DFT results

a C dangling bond (backed by three Si, a C adatom over a second-layer C) with added SH near the interface of SiO2 on the polar faces of 4H-SiC, 0.4 Å into the amorphous SiO2 from interface 1, the Si face, (0001), of 4H-SiC against SiO2
functional: TASK
remark: one site in one model; shallow levels aren't counted; a lower structure may be missing; the passivant also bonds to other atoms; the defect moves or rebonds away from this site; a nearby site is lower; a lower state of another sort isn't counted; its depth differs with its charge
lowest-formation-energy charge state with the Fermi level at the valence band edge of 4H-SiC: 2 e
stable charge state for E$_{F}$ at the 4H-SiC conduction band minimum: 0.00 e